First-principles data

LDA run on MnTiO3-II, bismuth replacing titanium (BiTi), 1 in 8 finished: net magnetic moment of the simulation cell (spin only) = 1 μB, maximum local spin moment = 4.478 μB
PBEsol run on HgZn4S5 (R3m), (11-20) surface, 3.8 Å film finished: electron affinity (EA) = 3.74 eV
LDA run on KLiSe (P4/nmm), silver replacing lithium (AgLi), 1 in 16 finished: theoretical largest energy gap near the Fermi level = 2.289 eV, theoretical energy gap between occupied and unoccupied states = 2.289 eV
PBEsol run on MoGeSi (Cmmm) finished: N(E) within ~0.2 eV of E_F = 0.148 states/eV per atom
r²SCAN run on Sr2TiSnO6 (I4/m), (100)-oriented surface, 11.2 Å film finished: mean nearest-neighbour distance = 2.052 Å, geometric slab thickness excluding atomic radii = 10.66 Å, shortest nearest-neighbor distance = 1.759 Å
r²SCAN run on PtPdGeSi (Pmn21), (100) surface, 7.2 Å film (remark: doubtful: it includes the strain energy of another functional's geometry) finished: γ_surf = 1.40 J/m2
PBE run on RhCu2 (I4/mmm) finished: unit-cell parameter a = 2.659 Å, c = 10.87 Å, mass per unit volume = 9.941 g cm⁻³, mean nearest-neighbour distance = 2.581 Å, shortest nearest-neighbor distance = 2.551 Å
HSE06@PBE run on corundum-type In2O3 (R-3c), (0001) surface, 7.3 Å film finished: theoretical E_gap = 3.05 eV; vs expt.: bulk In2O3 (corundum (α), R-3c): optical gap = 3.7 eV
PBEsol run on SiGe (R-3m) finished: cell volume per atom = 21.3 A^3/atom
LDA run on Ga5AlAs4Sb2 (P1), germanium replacing gallium (GeGa) (site 3 of 5), 1 in 10 (remark: doubtful: it includes the strain energy of another functional's geometry) finished: substitution energy E_sub = 0.92 eV
PBEsol run on rutile TiO2, (100)-oriented surface, 4.6 Å film finished: electron affinity (EA) = 4.74 eV; vs expt.: TiO2 (rutile, P42/mnm): electron affinity = 4 eV (single crystal, vacuum-reduced n-type, derived using Au work function 4.9 eV, Au Schottky barrier height)
PBE run on ZnInAlS4 (R3m), (11-20) surface, 5.9 Å film (remark: doubtful: the cells may differ in a second way, such as a distortion that only some of them made, so their differences needn't come from the stated change) finished: VBM depth below vacuum = 5.89 eV